First-principles data

Q: What does r²SCAN+rVV10 give for the reaction C11H19O2* + H* → Hthd at a full inhibitor layer of 2,2,6,6-tetramethyl-3,5-heptanedione (enol) (bound by Hthd + OH* → C11H19O2* + H2O; 1.4 per nm²) on amorphous SiO2 film surface with an areal OH density of 4.1/nm² (1.45 nm² cell) (remark: this method missed its lab check on layers' densities and losses; one patch of a glass that a learned potential made; the reference surface relaxed to a lower form; the slab has a lower form)?
A: The E_a is 2.49 eV, the ΔE_r (products adsorbed on the surface) is 2.35 eV, the reaction energy after desorption of the gaseous product is 3.46 eV and the reaction energy for desorption of the gaseous product is 1.10 eV.